DFT results

| Crystal | Case | Theory | Remark | net Ir atom uptake per ALD cycle at 100 °C [atoms/nm²] |
|---|---|---|---|---|
| Ir thermal ALD on Ir(111) with Ir(acac)(CO)2 as the precursor and O3 as the co-reactant | doses: 10 Pa for 2 s then 100 Pa for 10 s, with 5 s purges, acac: acetylacetonate | a mean-field microkinetic model on r2SCAN+rVV10//rev-vdW-DF2 (worse than guessing on published processes) | this model missed its lab check; the model has no sink for the precursor's carbon, so any that stays limits growth; saturation is unsure, as dense layers rebuild the surface; no growth of Ir, with solid IrO2 favoured; that may be false, as this functional puts deposition too far uphill | 0.00 |